First-principles data

crystal & symmetry & system & theory & result \\
\hline
PuPt2 & Fd-3m & neutral Pu vacancy, 24-atom cell & optB88-vdW & density of states within about 0.4 eV of the Fermi level 2.153 states/eV per atom; spin polarisation near the Fermi level 73.83 %; net spin moment of the cell 35.57 μB; largest spin moment on one atom 5.126 μB \\
L12 Pt3Sn & #221 & Ga_Sn, on 1 of 8 sublattice sites & SG4 & density of states within about 0.4 eV of the Fermi level 0.378 states/eV per atom \\
NbTa4W5 & #123 & - & DFT (PBEsol) & density of states within about 0.4 eV of the Fermi level 0.727 states/eV per atom \\
Al2Co9Nb & #123 & Nb_Al⁰, 48-atom host supercell & DFT (PBEsol) & density of states within about 0.4 eV of the Fermi level 1.313 states/eV per atom; spin polarisation near the Fermi level -49.10 %; net spin moment of the cell 32.87 μB; largest spin moment on one atom 1.433 μB \\
Cu2GaPt5 & #55 & - & r2SCAN meta-GGA & density of states within about 0.4 eV of the Fermi level 0.577 states/eV per atom \\
Mo2NbReS8 & #25 & P_S (next to 1 Mo and 2 Re), on 1 of 16 sublattice sites & r2SCAN meta-GGA & density of states within about 0.4 eV of the Fermi level 0.276 states/eV per atom \\
GaPdRhZn & #99 & - & r²SCAN+D3(BJ)-ATM & density of states within about 0.4 eV of the Fermi level 0.318 states/eV per atom \\
AuIn3SbSn & #25 & Zn_Sn, on 1 of 4 sublattice sites & r2SCAN meta-GGA & density of states within about 0.4 eV of the Fermi level 0.403 states/eV per atom \\